With LAK, we obtain for Zn₃Sn₃As₂P₄ in Cm a theoretical smallest vertical gap minus band gap with the Lebeda–Aschebrock–Kümmel (LAK) functional of 0.00 eV.
With LAK, we obtain for Zr₃Pt₃Sb₄ in I4̄3d a theoretical smallest vertical gap minus band gap with the Lebeda–Aschebrock–Kümmel (LAK) functional of 0.26 eV.
With LAK, we obtain for Ra₂BaAg₃P₃ in P6̄2m a theoretical smallest vertical gap minus band gap with the Lebeda–Aschebrock–Kümmel (LAK) functional of 0.48 eV.
Calculations on SrCaPb in Pnma with LAK yield a theoretical smallest vertical gap minus band gap with the Lebeda–Aschebrock–Kümmel (LAK) functional of 0.02 eV.
Calculations on NiSe6I2 in P-1 with LAK yield a theoretical smallest vertical gap minus band gap with the Lebeda–Aschebrock–Kümmel (LAK) functional of 0.04 eV.